Calculated properties

compound, theory, shortest distance to an Mo atom at the transition state of the lowest-barrier hop [angstrom], "adatom height at the transition state of the easiest hop, relative to the clean surface's outermost atom [angstrom]", Bader charge at the saddle point of the lowest-barrier hop [e], magnitude of the adatom's Hirshfeld magnetic moment (spin only) at the easiest hop's transition state [μB]
lone molybdenum adatom on Mo(110), r²SCAN+rVV10, 2.33, 1.83, -0.07, 0.00